Calculated properties

[HSE06-D3(BJ) on r²SCAN+rVV10 geometries] a bilayer of α-In2Se3 (fourfold side down) on α-In2Se3 (fourfold side up) sliding from AcBbA BcCaB to AcBbA CaAbC stacking, at +4% biaxial strain, sites lettered from the bottom, anions in capitals (remark: not checked against measurements): change in the electrostatic potential jump, upper minus lower vacuum = -65.7 mV, switchable vertical polarization in 2D (half the absolute difference in areal dipole density between the two states) = 0.291 pC/m